Calculated properties

Compound; Case; Functional; Remark; Result
slab model of the monoclinic ZrO2 (001) surface (P21/c, free-standing, 6 cation layers); with 2 NH3 taken up on each face per 27 Å² cell; r²SCAN+rVV10; not checked against measurements; "layer-resolved ECoN averaged over both slab faces, cation layer 1 from the surface 6.5; layer-resolved ECoN averaged over both slab faces, cation layer 2 from the surface 6.7; layer-resolved ECoN averaged over both slab faces, cation layer 3 from the surface 6.7"
a free-standing (001) film of 6 cation layers cut from monoclinic (P21/c) Hf0.5Zr0.5O2; Hf and Zr in alternate planes, at -1.5% biaxial strain, bare; r²SCAN+rVV10; not checked against measurements; "ECoN in cation layer 1 (numbered from the side with the higher vacuum level) 4.9; ECoN in cation layer 2 (numbered from the side with the higher vacuum level) 6.2; ECoN in cation layer 3 (numbered from the side with the higher vacuum level) 6.5; ECoN in cation layer 4 (numbered from the side with the higher vacuum level) 6.5; ECoN in cation layer 5 (numbered from the side with the higher vacuum level) 6.2; ECoN in cation layer 6 (numbered from the side with the higher vacuum level) 4.8"
freestanding (111)-oriented film of R3-phase HfO2 (3 cation layers thick); indexed on a 5.1 × 5.1 × 5.1 Å cell, bare, faces named by its polarization as cut; r²SCAN+rVV10; "not checked against measurements; the film left that phase as it relaxed, and what it became depends on the search"; "effective coordination number (ECoN) of cation layer 1 from the positive polar face 6.5; effective coordination number (ECoN) of cation layer 2 from the positive polar face 7.5; effective coordination number (ECoN) of cation layer 3 from the positive polar face 6.5"
freestanding 3-cation-layer (001) slab cleaved from bulk C2/m β-Ga2O3; indexed on a 12.2 × 3.0 × 5.8 Å cell, bare; r²SCAN+rVV10; "not checked against measurements; it may have no barrier to the lower form; only metastable"; "ECoN in cation layer 1 (numbered from the side with the higher vacuum level) 3.9; ECoN in cation layer 2 (numbered from the side with the higher vacuum level) 4.9; ECoN in cation layer 3 (numbered from the side with the higher vacuum level) 3.6"
(100)-cut slab of B1-MgO (Fm-3m) with 8 cationic layers and vacuum on both sides; 2×2 cell, with 2 × (O replaced by 2 F) on each face per 35 Å² cell; r²SCAN+rVV10; not checked against measurements; "layer-resolved ECoN averaged over both slab faces, cation layer 1 from the surface 4.4; layer-resolved ECoN averaged over both slab faces, cation layer 2 from the surface 5.9; layer-resolved ECoN averaged over both slab faces, cation layer 3 from the surface 6.0; layer-resolved ECoN averaged over both slab faces, cation layer 4 from the surface 6.0"
free-standing (0001) film of 6 cation layers cut from layered hexagonal (P63/mmc) ZnO; indexed on a 3.4 × 3.4 × 4.4 Å cell, bare; r²SCAN+rVV10; not checked against measurements; "layer-resolved ECoN averaged over both slab faces, cation layer 1 from the surface 3.7; layer-resolved ECoN averaged over both slab faces, cation layer 2 from the surface 4.4; layer-resolved ECoN averaged over both slab faces, cation layer 3 from the surface 4.4"
free-standing (0001) film of 4 cation layers cut from layered hexagonal (P63/mmc) AlN; indexed on a 3.3 × 3.3 × 4.1 Å cell, bare; r²SCAN+rVV10; not checked against measurements; "layer-resolved ECoN averaged over both slab faces, cation layer 1 from the surface 3.9; layer-resolved ECoN averaged over both slab faces, cation layer 2 from the surface 4.7"